First-principles data

## Mg4P6N12S (I-43m), Ag substituting for Mg, 25% Ag
GGA-PBEsol results
remark: doubtful: the moment doesn't fit the electron count, so bands are partly filled on this k-mesh
net spin moment of the cell: 0.820 μB
largest spin moment on one atom: 0.221 μB